We ran r²SCAN on Hf$_{2}$Mo$_{2}$C$_{3}$(201) surface (space group C2/m) and found that its surface formation energy is 2.34 J/m².

When the (102) surface of SrCaSn (space group Pnma) is calculated with r2SCAN+rVV10, the surface formation energy is 0.83 J/m².

When SrPrVO$_{4}$(001) surface (space group I4mm) is calculated with r²SCAN, the surface formation energy is 1.23 J/m².

When RbSc(SO$_{4}$)$_{2}$(10$\bar{1}$3) surface (space group P$\bar{3}$m1) is calculated with r2SCAN+rVV10 (remark: perhaps lowered by a distortion), the surface formation energy is 0.52 J/m².

When triclinic perovskite bismuth nickelate(010) surface is calculated with r2SCAN+U (remark: may be polar), the surface formation energy is 0.86 J/m².

We ran r²SCAN on Fe$_{2}$Co$_{3}$Si(110) surface (space group Cmmm) and found that its surface formation energy is 2.67 J/m².

When the (100) surface of Na2CuP (space group Cmcm) is calculated with r²SCAN, the surface formation energy is 0.45 J/m².

When TiVTc$_{2}$(211) surface (space group Fm$\bar{3}$m) is calculated with r²SCAN, the surface formation energy is 3.09 J/m².

We ran r2SCAN+rVV10 on AgCuZnSnTe$_{4}$(123) surface (space group I$\bar{4}$) (remark: may be polar) and found that its surface formation energy is 0.50 J/m².

We ran r²SCAN on Ag$_{2}$InAlSe$_{4}$(110) surface (space group I$\bar{4}$) (remark: perhaps lowered by a distortion) and found that its surface formation energy is 0.60 J/m².

We ran r²SCAN on double perovskite Ca2FeMoO6(011) surface and found that its surface formation energy is 1.14 J/m².

When LaMnGaO$_{5}$(021) surface (space group Pbam) is calculated with r2SCAN+U, the surface formation energy is 1.28 J/m².

We ran r²SCAN on Th$_{3}$AsN$_{3}$(0001) surface (space group R$\bar{3}$) and found that its surface formation energy is 1.07 J/m².

When the (010) surface plane of BrF$_{3}$ (bromine trifluoride) (space group Cmc2$_{1}$) is calculated with r2SCAN+rVV10, the surface formation energy is 0.22 J/m².

When the (110) surface of LiNiNbO4 (space group P4322) is calculated with r2SCAN+U (remark: may be polar), the surface formation energy is 1.34 J/m².

We ran r2SCAN+rVV10 on Cu$_{2}$ZnSnTe$_{2}$Se$_{2}$(11$\bar{1}$) surface (space group C2) and found that its surface formation energy is 0.54 J/m².